GGA-PBEsol gives stannite CZTSe (-0.8% uniaxial strain along [110]) a lowest optical phonon at the zone centre (negative if imaginary) of 56.11 cm⁻¹.
r²SCAN predicts that LiNaCl$_{2}$ in No. 122 has a lowest optical phonon at the zone centre (negative if imaginary) of 79.20 cm⁻¹, a mean electronic relative permittivity of 2.216, a long-wavelength refractive index (mean over directions) of 1.488 and a birefringence (extraordinary less ordinary index) of 0.000.
GGA-PBEsol gives CaCu$_{2}$Sn$_{2}$ in No. 12 a lowest optical phonon at the zone centre (negative if imaginary) of 97.63 cm⁻¹.
rVV10 predicts that GeSn$_{2}$S$_{6}$ in No. 148 has a lowest optical phonon at the zone centre (negative if imaginary) of 65.85 cm⁻¹.
r²SCAN gives Ni5Si in Cmmm a lowest optical phonon at the zone centre (negative if imaginary) of 184.2 cm⁻¹.
GGA-PBEsol gives Cu3BiS4 in I-42m a lowest optical phonon at the zone centre (negative if imaginary) of 65.55 cm⁻¹.
GGA-PBEsol gives Pd$_{3}$Zn in No. 221 (-1.5% biaxial strain in the (001) plane) a lowest optical phonon at the zone centre (negative if imaginary) of 137.7 cm⁻¹.
PET-OMat-S (machine-learned potential) gives Hf$_{2}$Zr$_{3}$Ga in No. 123 a lowest optical phonon at the zone centre (negative if imaginary) of 55.00 cm⁻¹.
r²SCAN predicts that GeSi$_{2}$ in No. 141 (+1% uniaxial strain along [100]) has a lowest optical phonon at the zone centre (negative if imaginary) of 104.6 cm⁻¹, a mean lattice thermal conductivity at 300 K of 68.30 W/(m K), a lattice thermal conductivity across the c axis at 300 K of 78.29 W/(m K) and a mean lattice thermal conductivity at 300 K with a single isotope of each element of 80.50 W/(m K).
r²SCAN predicts that Hf$_{2}$Pt$_{2}$ZnHg in No. 12 (+1.6% biaxial strain in the (001) plane, other dimensions held) has a lowest optical phonon at the zone centre (negative if imaginary) of 48.71 cm⁻¹.
r²SCAN gives Mg4TaNbN6 in Cm (at 2.5 GPa) a lowest optical phonon at the zone centre (negative if imaginary) of 114.3 cm⁻¹, a mean electronic relative permittivity of 5.857 and a long-wavelength refractive index (mean over directions) of 2.420.
PET-MAD-S 1.6 (machine-learned potential) predicts that In$_{4}$As$_{2}$PSb in No. 82 (+2% biaxial strain in the (001) plane, other dimensions held) has a lowest optical phonon at the zone centre (negative if imaginary) of 56.16 cm⁻¹.
PET-OMAD-S (machine-learned potential) predicts that Cu$_{2}$InAlS$_{4}$ in No. 121 has a lowest optical phonon at the zone centre (negative if imaginary) of 68.85 cm⁻¹.
GGA-PBEsol gives PbZn$_{3}$SSe$_{3}$ in No. 25 a lowest optical phonon at the zone centre (negative if imaginary) of 14.90 cm⁻¹, a mean electronic relative permittivity of 8.071 and a long-wavelength refractive index (mean over directions) of 2.841.
PET-OMAD-S (machine-learned potential) predicts that PtRh$_{3}$ in No. 65 (on the lattice of PtPd3) has a lowest optical phonon at the zone centre (negative if imaginary) of 113.3 cm⁻¹.
r²SCAN predicts that Cu$_{2}$CdSiS$_{2}$Se$_{2}$ in No. 42 has a lowest optical phonon at the zone centre (negative if imaginary) of 51.23 cm⁻¹.
r²SCAN predicts that strontium metatantalate in No. 123 has a lowest optical phonon at the zone centre (negative if imaginary) of 67.84 cm⁻¹, a mean lattice thermal conductivity at 300 K of 8.877 W/(m K), a lattice thermal conductivity across the c axis at 300 K of 10.30 W/(m K), a lattice thermal conductivity along the c axis at 300 K of 6.027 W/(m K) and a mean lattice thermal conductivity at 300 K with a single isotope of each element of 8.885 W/(m K).
GGA-PBEsol predicts that CdZnTe$_{2}$ in No. 115 has a lowest optical phonon at the zone centre (negative if imaginary) of 31.90 cm⁻¹.
DFT-LDA predicts that vanadium dioxide in No. 225 (on the lattice of CrO2) has a lowest optical phonon at the zone centre (negative if imaginary) of 136.6 cm⁻¹.
GGA-PBEsol gives NaRhTe2 in P-3m1 a lowest optical phonon at the zone centre (negative if imaginary) of 110.8 cm⁻¹, a mean lattice thermal conductivity at 300 K of 4.300 W/(m K), a lattice thermal conductivity across the c axis at 300 K of 5.839 W/(m K), a lattice thermal conductivity along the c axis at 300 K of 1.222 W/(m K) and a mean lattice thermal conductivity at 300 K with a single isotope of each element of 4.351 W/(m K).
PET-OMAD-S (machine-learned potential) gives L12 NbRu$_{3}$ a lowest optical phonon at the zone centre (negative if imaginary) of 147.8 cm⁻¹.
GGA-PBEsol predicts that Ga2InNSb2 in Imm2 has a lowest optical phonon at the zone centre (negative if imaginary) of 51.38 cm⁻¹.
GGA-PBEsol gives CoPtGe in No. 216 (on the lattice of RhPtGe) a lowest optical phonon at the zone centre (negative if imaginary) of 167.3 cm⁻¹.
r2SCAN+D3(BJ) predicts that Rb$_{2}$RuO$_{2}$Cl$_{4}$ in No. 139 has a lowest optical phonon at the zone centre (negative if imaginary) of -130.7 cm⁻¹, a mean electronic relative permittivity of 2.988 and a long-wavelength refractive index (mean over directions) of 1.729.
GGA-PBEsol predicts that InGa$_{5}$B$_{2}$As$_{8}$ in No. 160 has a lowest optical phonon at the zone centre (negative if imaginary) of 30.35 cm⁻¹.
r²SCAN gives CoNi$_{3}$Cu$_{2}$ in No. 156 a lowest optical phonon at the zone centre (negative if imaginary) of 67.95 cm⁻¹.
GGA-PBEsol gives Ti$_{3}$Cu$_{4}$ in No. 139 (-1% biaxial strain in the (001) plane) a lowest optical phonon at the zone centre (negative if imaginary) of 117.4 cm⁻¹.
Stillinger-Weber (force field) gives Cd5SeTe4 in R3m a lowest optical phonon at the zone centre (negative if imaginary) of 31.01 cm⁻¹.
MACE-MPA-0 (machine-learned potential) gives MgCu$_{2}$SnOSe$_{3}$ in No. 8 a lowest optical phonon at the zone centre (negative if imaginary) of 51.52 cm⁻¹.
PET-OMat-S (machine-learned potential) predicts that Sr4CdHgAs4 in Cm (-1% biaxial strain in the (001) plane) has a lowest optical phonon at the zone centre (negative if imaginary) of 45.98 cm⁻¹.
r²SCAN predicts that dinickel boride in No. 140 (+2% biaxial strain in the (001) plane, other dimensions held) has a lowest optical phonon at the zone centre (negative if imaginary) of 138.4 cm⁻¹.
SevenNet-0+D3(BJ) (machine-learned potential) predicts that CdI2-type nickel dioxide (+1.6% uniaxial strain along [1-100]) has a lowest optical phonon at the zone centre (negative if imaginary) of 355.2 cm⁻¹.